Task: estimate the r2SCAN result for B7P4Sb3 in R3m (remark: doubtful: the gap is so narrow that the bands may be inverted).
Answer: harmonic mean of the directional hole effective masses 0.298 m_e

Task: estimate the r2SCAN result for the Ti-Zn-Ga compound Ti₂ZnGa in P4/mmm (remark: without LO-TO splitting).
Answer: top zone-centre optical mode 323 cm⁻¹